DFT results

1. Al2CuNaO4 in P-6m2, no. 187: SevenNet-l3i5 (machine-learned potential) lowest zone-center optical phonon frequency (negative if imaginary) -117.1 cm⁻¹
2. GaBNP in P-6m2: PBE+D3(BJ) lowest zone-center optical phonon frequency (negative if imaginary) 26.19 cm⁻¹
3. L12 AuPd3 in Pm-3m, no. 221: PET-OMAD-S (machine-learned potential) lowest zone-center optical phonon frequency (negative if imaginary) 125.2 cm⁻¹
4. F2HLi in R-3m, no. 166: PBE lowest zone-center optical phonon frequency (negative if imaginary) 148.8 cm⁻¹, mean clamped-ion dielectric constant 1.893, isotropically averaged refractive index n(λ → ∞) 1.376, birefringence n∥ − n⊥ relative to the optic axis 0.100; vs expt.: refractive index = 1.408 (at 589 nm, greatest principal value)
5. ZrCd2 in I4/mmm, -3% biaxial strain in the (001) plane: PBE lowest zone-center optical phonon frequency (negative if imaginary) 80.34 cm⁻¹
6. AlIn5P6 in P-4m2, no. 115: PBEsol lowest zone-center optical phonon frequency (negative if imaginary) 47.88 cm⁻¹
7. NaZnAs in P4/nmm: PBEsol lowest zone-center optical phonon frequency (negative if imaginary) 58.27 cm⁻¹
8. O8Pb6Si in P63mc, no. 186: SevenNet-l3i5 (machine-learned potential) lowest zone-center optical phonon frequency (negative if imaginary) -27.45 cm⁻¹